Calculated properties

## tritungsten carbide (space group Pnma, no. 62)
r2SCAN results
volume: 13.1 Å³/atom

## GeTiO4 (space group P312, no. 149), -0.5% (0001) biaxial strain
PBEsol results
volume: 21.2 Å³/atom

## Ba2ZrSnO6 (barium zirconium tin oxide) (space group P4/mmm, no. 123), +2.4% (001) biaxial strain
PBEsol results
ε_⊥ (normal to the (001) plane): -1.227 %

## magnesium fluoride (space group P6_3/mmc, no. 194)
PBEsol+D3(BJ) results
calculated E_g (direct): 5.776 eV
experiment: MgF2 (P42/mnm): band gap = 12.2 eV